SCAN predicts that K2MoCl6 [#225] has a magnetic moment of 0.22 μB per atom.
WC gives Fe2PtPd [#139] a magnetic moment of 1.66 μB per atom.
PBE+U predicts that Eu2Mn2RuGe5 [#72] has a magnetic moment of 0.90 μB per atom.
DFT (LDA) gives VReS4 [P-6m2] (on the lattice of MoReS4) a magnetic moment of 0.00 μB per atom.